{"compound": "methylated amorphous SiO2 (a model of SiOCH), with 2.8 Si-CH3 and 1.4 OH per nm², carrying the product of O-H* + MoCp2H2 → O-MoH2(C5H5)* + CpH", "system": "reaction MoH2(C5H5)* + H2 → MoH3* + CpH, lateral cell area: 1.45 nm²", "method": "rev-vdW-DF2//r²SCAN+rVV10", "remark": "not checked against measurements; a higher saddle may lie on the way; an unconfirmed saddle; one patch of a glass that a learned potential made; the slab may have a lower form", "barrier height measured from the adsorbed state [eV]": 0.78, "saddle-point energy relative to the isolated reactants [eV]": 0.54}
{"compound": "clean TiN(100)", "system": "reaction AlH3(NMe3) → AlH3* + NMe3* (AlH3(NMe3) = trihydrido(trimethylamine)aluminium), lateral cell area: 1.16 nm²", "method": "r²SCAN+rVV10", "remark": "this method missed its lab check on barriers; a lower path may exist; its electronic state is in doubt; the saddle may be that of another motion", "barrier height measured from the adsorbed state [eV]": 0.63, "saddle-point energy relative to the isolated reactants [eV]": -1.49}
{"compound": "amorphous HfO2 with 6.7 OH/nm²", "system": "reaction O-H* + MoCl5 → O-MoCl4* + HCl at a full inhibitor layer of acetylacetone (enol) (bound by Hacac + OH* → C5H7O2* + H2O; 3.3 per nm²), lateral cell area: 1.19 nm²", "method": "HSE06-D3(BJ)//r²SCAN+rVV10", "remark": "not checked against measurements; an electron may have moved between the precursor and the surface; from a constrained structure, not a true saddle; its electronic state is in doubt; one patch of a glass that a learned potential made; the adsorbed precursor is ionized, so this holds only at about one per cell", "barrier height measured from the adsorbed state [eV]": 0.80}